Simulation summary

the reaction CH3OH* → CH2OH* + H* on Ru(0001) precovered with 1.9 (Cp) per nm², 1.59 nm² cell by optB88-vdW//rev-vdW-DF2 (remark: the same calculation in rev-vdW-DF2 missed its lab check on clean surfaces' barriers; any barrier to entering the layer is left out) => ETS relative to the gas-phase reactant 0.18 eV